Computed values

triclinic Gd2Cu(SO4)2(TeO3)2 (space group P-1) by DFT-HSE06 → B (HSE06) 44 GPa, elastic shear modulus μ at the HSE06 level 29 GPa, Young's modulus calculated with HSE06 72 GPa
tetragonal MgNi2O3 (space group I4/mmm) by DFT-r2SCAN → shear modulus 114 GPa, tensile modulus 287 GPa